Computed values

With r2SCAN+U, we obtain for KFe4(PO4)3 in P21/c an electric field gradient Vzz at K of 2.13 ×10²¹ V/m², an EFG asymmetry parameter η at the K site of 0.62, an absolute value of the nuclear quadrupole coupling constant of potassium of 3.10 MHz and a highest ν_NQR(K) of 1.65 MHz.
Calculations on Ba8SrAu6 in R-3 with r2SCAN+rVV10 yield an electric field gradient Vzz at Sr of -1.29 ×10²¹ V/m², an EFG asymmetry parameter η at the Sr site of 0.00, an absolute value of the nuclear quadrupole coupling constant of strontium of 9.53 MHz and a highest ν_NQR(Sr) of 1.59 MHz.
Calculations on CsSnAs in C2/m with r2SCAN+rVV10 yield an electric field gradient Vzz at As of -8.36 ×10²¹ V/m², an EFG asymmetry parameter η at the As site of 0.83, an absolute value of the nuclear quadrupole coupling constant of arsenic of 62.8 MHz and a highest ν_NQR(As) of 34.8 MHz.
Calculations on La2Pd3SnGe4 in P-4m2 with r²SCAN yield an electric field gradient Vzz at La of 5.40 ×10²¹ V/m², an EFG asymmetry parameter η at the La site of 0.65, an absolute value of the nuclear quadrupole coupling constant of lanthanum of 26.9 MHz, a highest ν_NQR(La) of 5.51 MHz, an electric field gradient Vzz at Sn of -11.1 ×10²¹ V/m² and an EFG asymmetry parameter η at the Sn site of 0.00.
With r²SCAN, we obtain for Sc5In2Sb in I4/mcm an electric field gradient Vzz at In of -8.38 ×10²¹ V/m², an EFG asymmetry parameter η at the In site of 0.68, an absolute value of the nuclear quadrupole coupling constant of indium of 156 MHz, a highest ν_NQR(In) of 25.1 MHz, an electric field gradient Vzz at Sb of -1.26 ×10²¹ V/m² and an EFG asymmetry parameter η at the Sb site of 0.00.
Calculations on TlSrCrCl6 in P-31c with r2SCAN+U+rVV10 yield an electric field gradient Vzz at Tl of 0.46 ×10²¹ V/m², an EFG asymmetry parameter η at the Tl site of 0.00, an electric field gradient Vzz at Sr of 4.56 ×10²¹ V/m², an EFG asymmetry parameter η at the Sr site of 0.00, an absolute value of the nuclear quadrupole coupling constant of strontium of 33.6 MHz and a highest ν_NQR(Sr) of 5.60 MHz.
With r2SCAN+U, we obtain for RbGdFeO3 in P21/m an electric field gradient Vzz at Rb of 2.97 ×10²¹ V/m², an EFG asymmetry parameter η at the Rb site of 0.45, an absolute value of the nuclear quadrupole coupling constant of rubidium of 9.57 MHz, a highest ν_NQR(Rb) of 4.95 MHz, an electric field gradient Vzz at Gd of -20.2 ×10²¹ V/m² and an EFG asymmetry parameter η at the Gd site of 1.
With r²SCAN, we obtain for Sc5HfAl4 in P4/mmm an electric field gradient Vzz at Hf of 11.5 ×10²¹ V/m², an EFG asymmetry parameter η at the Hf site of 0.00, an absolute value of the nuclear quadrupole coupling constant of hafnium of 941 MHz and a highest ν_NQR(Hf) of 202 MHz.